At the GAM level, the (110) surface of ZrTi2Ru3 in P4/mmm (8.8 Å film) shows a computed band gap of 0.0 eV. According to DFT-HSE06, N-site S in barium iron nitride (Ba3FeN3) in P63/m (substituted fraction x = 1/12) (remark: doubtful: the run may have ended in a false, metastable or unconverged electronic or spin state) has a density of states within about 0.4 eV of the Fermi level of 0.091 states/eV per atom, a spin polarisation near the Fermi level of -10.87 % and a largest spin moment on one atom of 1.838 μB. At the rev-vdW-DF2 level, a neutral Pt-on-Se antisite defect (site 4 of 6) in Hf4 Pt1 Se6 Te4 in P3m1 (45-atom cell, μ_i = μ_i(pure element)) (remark: doubtful: it includes the strain energy of another functional's geometry) shows a defect formation energy of 1.9 eV. According to r2SCAN+rVV10+SOC, Zr substituting for Hf in Hf2VRh5 in Pbam (1 in 8) has a density of states within about 0.4 eV of the Fermi level of 0.655 states/eV per atom.